Task: estimate the r²SCAN result for an O atom (bonded to 2 In and 2 Zn; 3.10 Å from the defect) at an O vacancy (charge +2; the missing O was bonded to 1 In and 3 Zn; nearest metals Zn at 1.9 Å, Zn at 2.3 Å, Zn at 2.4 Å, In at 2.5 Å and In at 3.3 Å) in amorphous In-Zn oxide (In:Zn = 2:1) (remark: such values missed their lab check; a learned potential made the glass).
Answer: ¹⁷O QCC (C_Q) 1.51 MHz and asymmetry parameter of the nuclear quadrupole interaction 0.39

Task: estimate the LAK on r²SCAN geometries result for an O atom (bonded to 3 In and 1 Ga; 3.05 Å from the defect) at an O vacancy holding one H (charge -1; as H on metal; the missing O was bonded to 1 In and 2 Zn; nearest metals Zn at 1.8 Å, In at 1.9 Å, Zn at 1.9 Å, In at 3.1 Å and Ga at 3.5 Å) in a-In–Ga–Zn–O with cation ratio In:Ga:Zn = 3:1:2 (remark: such values missed their lab check; a learned potential made the glass; it may ionize in a larger cell; metals trap two of the electrons, and in HSE06 such forms are almost never as stable as charge +1).
Answer: ¹⁷O QCC (C_Q) 3.16 MHz

Task: estimate the r²SCAN with semicore states result for an O atom (bonded to 2 In and 1 Ga at 1.91 to 2.11 Å) in a-In–Ga–Zn–O with cation ratio In:Ga:Zn = 4:1:1 (quenched structure 5, no defects) (remark: such values missed their lab check; a learned potential made the glass).
Answer: ¹⁷O QCC (C_Q) 4.34 MHz

Q: What does HSE06 on r²SCAN geometries give for an O atom (bonded to 3 In and 1 Ga; 3.41 Å from the defect) at an O vacancy (charge +2; the missing O was bonded to 1 In and 2 Zn; nearest metals Zn at 2.0 Å, In at 2.0 Å, Zn at 2.1 Å, Ga at 3.5 Å and In at 3.7 Å) in amorphous In-Ga-Zn oxide (In:Ga:Zn = 1:2:1) (remark: such values missed their lab check; a learned potential made the glass; includes a lasting rearrangement of the glass; the sign means little, as η is near 1)?
A: The ¹⁷O QCC (C_Q) is 2.32 MHz.

Task: estimate the r²SCAN result for an O atom (neighbours Zn at 1.94 Å (which has 4 O), Zn at 2.13 Å (4 O), In at 2.14 Å (6 O), In at 2.22 Å (3 O); 2.91 Å from the defect) at an O vacancy with one H 2.6 Å away (charge -1; as H on metal; the missing O was bonded to 2 In and 1 Zn; the metals nearest to the vacant site are In at 1.5 Å, In at 1.9 Å, Zn at 3.3 Å, Zn at 3.4 Å and Zn at 3.5 Å) in a-InGaZnO4 at a low density of 5.53 g/cm³ (remark: such values missed their lab check; a learned potential made the glass; the structure isn't a minimum in HSE06; metals trap two of the electrons, and in HSE06 such forms are almost never as stable as charge +1).
Answer: ¹⁷O QCC (C_Q) 1.89 MHz and asymmetry parameter of the nuclear quadrupole interaction 0.64

Task: estimate the LAK on r²SCAN geometries result for an O atom (bonded to 1 Ga and 3 Zn; 2.90 Å from the defect) at interstitial H (charge -1; as a hydroxyl; nearest metals Ga at 2.4 Å, Zn at 2.5 Å, Zn at 2.5 Å, Ga at 2.8 Å and Ga at 3.0 Å) in Ga-Zn-O in the amorphous phase (Ga:Zn at. ratio 1:1) (remark: such values missed their lab check; a learned potential made the glass; metals trap two of the electrons; the sign means little, as η is near 1).
Answer: ¹⁷O QCC (C_Q) -2.20 MHz

Task: estimate the r²SCAN with semicore states result for an O atom (bonded to 3 In at 2.01 to 2.14 Å) (the lower in coupling of 2 such) in In-Ga-O in the amorphous phase (In:Ga at. ratio 3:1) (quenched structure 7, no defects) (remark: such values missed their lab check; a learned potential made the glass).
Answer: ¹⁷O QCC (C_Q) 4.16 MHz

Task: estimate the r²SCAN result for an O atom (bonded to 3 Ga; 4.00 Å from the defect) at an O vacancy holding one H (charge -1; as H on metal; the missing O was bonded to 3 Ga; nearest metals Ga at 1.4 Å, Ga at 1.7 Å, Ga at 2.1 Å, Ga at 3.1 Å and Ga at 3.5 Å) in amorphous-phase Ga2O3 (remark: such values missed their lab check; a learned potential made the glass; metals trap two of the electrons).
Answer: ¹⁷O QCC (C_Q) 5.47 MHz and asymmetry parameter of the nuclear quadrupole interaction 0.28

Q: What does r²SCAN with semicore states give for an O atom (bonded to 3 Zn at 1.90 to 1.93 Å) in amorphous Ga-Zn oxide (Ga:Zn = 1:5) (defect-free, quenched sample 3) (remark: such values missed their lab check; a learned potential made the glass)?
A: The ¹⁷O QCC (C_Q) is 4.30 MHz.

Q: What does LAK on r²SCAN geometries give for an O atom (neighbours Ga at 1.88 Å (which has 4 O), Ga at 2.01 Å (5 O), In at 2.16 Å (5 O), In at 2.45 Å (5 O); 1.63 Å from the defect) at an O vacancy (charge +2; the missing O was bonded to 2 In and 1 Ga; nearest metals In at 2.1 Å, Ga at 2.2 Å, In at 2.5 Å, In at 2.9 Å and In at 3.1 Å) in In-Ga-O in the amorphous phase (In:Ga at. ratio 1:2) (remark: such values missed their lab check; a learned potential made the glass; includes a lasting rearrangement of the glass)?
A: The ¹⁷O QCC (C_Q) is 2.59 MHz and the asymmetry parameter of the nuclear quadrupole interaction is 0.18.

Q: What does r²SCAN give for an O atom (bonded to 2 In, 1 Ga and 1 Zn; to 2 In and 1 Ga without the defect; 2.63 Å from the defect) at interstitial H (charge -1; as a hydroxyl; nearest metals Ga at 2.4 Å, Zn at 2.5 Å, Ga at 2.8 Å, In at 2.8 Å and Zn at 3.0 Å) in a-In–Ga–Zn–O with cation ratio In:Ga:Zn = 1:4:1 (remark: such values missed their lab check; a learned potential made the glass; metals trap two of the electrons, and in HSE06 such forms are almost never as stable as charge +1)?
A: The ¹⁷O QCC (C_Q) is 4.31 MHz and the asymmetry parameter of the nuclear quadrupole interaction is 0.19.

Q: What does r²SCAN give for an O atom (neighbours Ga at 1.87 Å (which has 4 O), Ga at 1.88 Å (5 O), Ga at 1.98 Å (4 O); 2.66 Å from the defect) at interstitial H (charge -1; as H on metal; nearest metals Ga at 1.5 Å, Ga at 2.4 Å, Ga at 2.6 Å, Ga at 3.0 Å and Ga at 3.1 Å) in Ga-Zn-O in the amorphous phase (Ga:Zn at. ratio 5:1) (remark: such values missed their lab check; a learned potential made the glass; usually not the lowest form at this charge)?
A: The ¹⁷O QCC (C_Q) is 3.73 MHz and the asymmetry parameter of the nuclear quadrupole interaction is 0.51.

Task: estimate the LAK on r²SCAN geometries result for an O atom (bonded to 2 Ga and 1 Zn; 2.20 Å from the defect) at interstitial H (charge -1; as a hydroxyl; nearest metals Ga at 2.5 Å, Zn at 2.5 Å, Zn at 2.5 Å, Ga at 3.0 Å and Ga at 3.0 Å) in Ga-Zn-O in the amorphous phase (Ga:Zn at. ratio 2:1) (remark: such values missed their lab check; a learned potential made the glass; metals trap two of the electrons; includes a lasting rearrangement of the glass).
Answer: ¹⁷O QCC (C_Q) 5.98 MHz

Q: What does r²SCAN give for an O atom (bonded to 3 In and 1 Ga; 2.78 Å from the defect) at an O vacancy with one H 4.4 Å away (charge +1; as H on metal; the missing O was bonded to 1 In and 2 Ga; the metals nearest to the vacant site are Ga at 2.1 Å, Ga at 2.5 Å, In at 2.7 Å, In at 3.1 Å and Ga at 3.2 Å) in In-Ga-O in the amorphous phase (In:Ga at. ratio 2:1) (remark: such values missed their lab check; a learned potential made the glass)?
A: The ¹⁷O QCC (C_Q) is 2.62 MHz and the asymmetry parameter of the nuclear quadrupole interaction is 0.59.

Task: estimate the HSE06 on r²SCAN geometries result for an O atom (bonded to 2 Ga and 1 Zn; 2.82 Å from the defect) at interstitial H (charge +1; as a hydroxyl; nearest metals Ga at 2.5 Å, In at 2.6 Å, In at 2.8 Å, In at 3.1 Å and In at 3.3 Å) in amorphous In-Ga-Zn oxide (In:Ga:Zn = 3:2:1) (remark: such values missed their lab check; a learned potential made the glass).
Answer: ¹⁷O QCC (C_Q) 5.87 MHz

Q: What does LAK on r²SCAN geometries give for an O atom (bonded to 2 In and 2 Zn at 1.95 to 2.20 Å) in a-In–Ga–Zn–O with cation ratio In:Ga:Zn = 2:1:2 (quenched structure 5, no defects) (remark: such values missed their lab check; a learned potential made the glass)?
A: The ¹⁷O QCC (C_Q) is 2.40 MHz.